First-principles data

| Compound | Case | Method | Remark | Result |
|---|---|---|---|---|
| a-InGaZnO$_{4}$ (cooling rate 3 K/ps) | O atom (bonded to 3 In and 1 Ga; 3.89 Å from the defect) at interstitial H (charge +1; as a hydroxyl; nearest metals Zn at 2.3 Å, Ga at 2.4 Å, Zn at 2.4 Å, In at 2.6 Å and Zn at 2.7 Å) | DFT-r2SCAN | not checked against measurements; a learned potential made the glass; without the cell's charged background, about 0.2 eV higher per unit of positive charge; with the core hole its sign may differ | initial-state O 1s core-level binding energy shift relative to the O average in the defect-free film 0.28 eV; initial-state O 1s core-level shift (CLS) from the same atom's binding energy in the pristine structure 0.23 eV |
| hydrogen-passivated Si(111) surface with one H per outermost Si atom | O atom (bonded to Ru; one of 2 alike) of intact adsorbed RuO4, coverage 0.87 per nm² | PBEsol ΔSCF on r2SCAN+rVV10 geometries | its lab check passed, but had no case like this; at best metastable, as a reacted form is lower; a bond of the surface opens; less sure, as electrons probably drifted into a level that the hole pulls down | O 1s core-level binding energy (CLBE, from the surface's pre-adsorption vacuum level, aligned to one measured peak) 534.91 eV |